Calculations on a Ga atom (neighbours O at 1.83, 1.86, 1.90 and 1.93 Å; nearest metal Ga at 2.95 Å; 3.47 Å from the defect) at interstitial H (charge +1; as a hydroxyl; nearest metals Ga at 2.4 Å, Ga at 2.5 Å, Ga at 2.9 Å, Ga at 3.1 Å and Zn at 3.3 Å) in amorphous gallium-zinc oxide (5:1 Ga:Zn) with r2SCAN (remark: such values missed their lab check; a learned potential made the glass) yield a quadrupole interaction constant C_Q of the ⁷¹Ga nucleus of -31.8 MHz and an asymmetry parameter η of the electric field gradient tensor of 0.87. With HSE06 on r²SCAN geometries, we obtain for a Ga atom (bonded to 5 O; 3.97 Å from the defect) at interstitial H (charge +1; as a hydroxyl; nearest metals Ga at 2.5 Å, Zn at 2.6 Å, Zn at 2.8 Å, In at 2.9 Å and In at 2.9 Å) in amorphous In-Ga-Zn oxide (In:Ga:Zn = 2:3:1) (remark: such values missed their lab check; a learned potential made the glass; the sign means little, as η is near 1) a quadrupole interaction constant C_Q of the ⁷¹Ga nucleus of 18.4 MHz. Calculations on a Ga atom (bonded to 4 O; to 5 O without the defect; 2.28 Å from the defect) at an O vacancy (charge +2; the missing O was bonded to 3 Ga; nearest metals Ga at 2.3 Å, Ga at 2.3 Å, Ga at 2.5 Å, Ga at 3.1 Å and Ga at 3.1 Å) in glassy Ga2O3 with LAK on r²SCAN geometries (remark: such values missed their lab check; a learned potential made the glass) yield a quadrupole interaction constant C_Q of the ⁷¹Ga nucleus of -16.6 MHz. With r2SCAN, we obtain for a Ga atom (bonded to 5 O; 3.78 Å from the defect) at interstitial H (charge -1; as H on metal; nearest metals Ga at 1.6 Å, In at 2.5 Å, Ga at 2.7 Å, Ga at 2.8 Å and In at 3.5 Å) in amorphous In-Ga oxide (In:Ga = 1:2) (remark: such values missed their lab check; a learned potential made the glass; usually not the lowest form at this charge; includes a lasting rearrangement of the glass) a quadrupole interaction constant C_Q of the ⁷¹Ga nucleus of 13.0 MHz and an asymmetry parameter η of the electric field gradient tensor of 0.69. With HSE06 on r²SCAN geometries, we obtain for a Ga atom (bonded to 4 O; 2.93 Å from the defect) at interstitial H (charge -1; as a hydroxyl; nearest metals Zn at 2.4 Å, Ga at 2.5 Å, Ga at 2.6 Å, Zn at 2.6 Å and Ga at 2.9 Å) in amorphous gallium-zinc oxide (1:1 Ga:Zn) (remark: such values missed their lab check; a learned potential made the glass; metals trap two of the electrons) a quadrupole interaction constant C_Q of the ⁷¹Ga nucleus of -20.4 MHz. Calculations on a Ga atom (bonded to 4 O; 3.60 Å from the defect) at an O vacancy holding one H (charge -1; as H on metal; the missing O was bonded to 3 Ga; nearest metals Ga at 1.5 Å, Ga at 1.7 Å, Ga at 2.1 Å, Zn at 3.6 Å and Ga at 3.6 Å) in amorphous gallium-zinc oxide (2:1 Ga:Zn) with LAK on r²SCAN geometries (remark: such values missed their lab check; a learned potential made the glass; metals trap two of the electrons) yield a quadrupole interaction constant C_Q of the ⁷¹Ga nucleus of -11.7 MHz. Calculations on a Ga atom (bonded to 4 O; 2.67 Å from the defect) at interstitial H (charge -1; as a hydroxyl; nearest metals Ga at 2.4 Å, Ga at 2.6 Å, Ga at 2.7 Å, Ga at 2.7 Å and Ga at 2.8 Å) in amorphous indium-gallium oxide (1:5 In:Ga) with LAK on r²SCAN geometries (remark: such values missed their lab check; a learned potential made the glass; metals trap two of the electrons, and in HSE06 such forms are almost never as stable as charge +1) yield a quadrupole interaction constant C_Q of the ⁷¹Ga nucleus of -20.8 MHz. Calculations on a Ga atom (neighbours O at 1.80, 1.86 and 1.89 Å; H at 1.61 Å; nearest metal Zn at 2.52 Å; 1.61 Å from the defect) at an O vacancy holding one H (charge +1; as H on metal; the missing O was bonded to 2 Ga and 1 Zn; nearest metals Ga at 2.1 Å, Zn at 2.3 Å, Ga at 2.4 Å, Ga at 3.0 Å and Zn at 3.2 Å) in amorphous Ga-Zn oxide (Ga:Zn = 1:2) with HSE06 on r²SCAN geometries (remark: such values missed their lab check; a learned potential made the glass; includes a lasting rearrangement of the glass) yield a quadrupole interaction constant C_Q of the ⁷¹Ga nucleus of 20.3 MHz and an asymmetry parameter η of the electric field gradient tensor of 0.69. With r2SCAN, we obtain for a Ga atom (bonded to 4 O at 1.84 to 1.91 Å) in amorphous InGaZnO_x (In/Ga/Zn molar ratio 2/1/3) (defect-free quenched configuration #7) (remark: such values missed their lab check; a learned potential made the glass) a quadrupole interaction constant C_Q of the ⁷¹Ga nucleus of 14.1 MHz and an asymmetry parameter η of the electric field gradient tensor of 0.39. Calculations on a Ga atom (bonded to 5 O; 3.38 Å from the defect) at an O vacancy holding two H (charge +2; as one H on metal and a hydroxyl; the missing O was bonded to 1 In, 1 Ga and 2 Zn; nearest metals Zn at 1.9 Å, Zn at 2.0 Å, Ga at 2.2 Å, In at 2.4 Å and Ga at 3.5 Å) in amorphous InGaZnO_x (In/Ga/Zn molar ratio 1/4/1) with HSE06 on r²SCAN geometries (remark: such values missed their lab check; a learned potential made the glass; the structure isn't a minimum in HSE06) yield a quadrupole interaction constant C_Q of the ⁷¹Ga nucleus of -15.7 MHz. Calculations on a Ga atom (bonded to 4 O; 3.42 Å from the defect) at an O vacancy (charge 0; the missing O was bonded to 2 In and 2 Zn; nearest metals In at 1.9 Å, In at 1.9 Å, Zn at 2.2 Å, Zn at 2.3 Å and Ga at 3.4 Å) in amorphous InGaZnO4 (cooled at 3 K/ps) with r2SCAN (remark: such values missed their lab check; a learned potential made the glass) yield a quadrupole interaction constant C_Q of the ⁷¹Ga nucleus of -15.9 MHz and an asymmetry parameter η of the electric field gradient tensor of 0.63. With LAK on r²SCAN geometries, we obtain for a Ga atom (bonded to 5 O; 3.18 Å from the defect) at an O vacancy with one H 3.8 Å away (charge -1; as H on metal; the missing O was bonded to 3 Ga; the metals nearest to the vacant site are Ga at 1.4 Å, In at 2.1 Å, Zn at 2.4 Å, Ga at 3.3 Å and Ga at 3.4 Å) in amorphous InGaZnO_x (In/Ga/Zn molar ratio 1/3/2) (remark: such values missed their lab check; a learned potential made the glass; metals trap two of the electrons, and in HSE06 such forms are almost never as stable as charge +1) a quadrupole interaction constant C_Q of the ⁷¹Ga nucleus of 20.7 MHz.